RuAgCu2 in Pmm2
functional: PBEsol
calculated band gap: 0.00 eV

NaNCO in R-3
functional: LDA
calculated band gap: 4.91 eV

ScGe2NbO8 in I-4m2, in the YGe2NbO8 lattice
functional: HSE06
calculated band gap: 4.45 eV

Cd3SSe2 in Immm
functional: HISS
calculated band gap: 0.78 eV